DFT results

HSE06 gives Ar₂NaSbF₆ (space group Fm3̄m, cubic) a theoretical direct gap E_g^dir of 7.36 eV.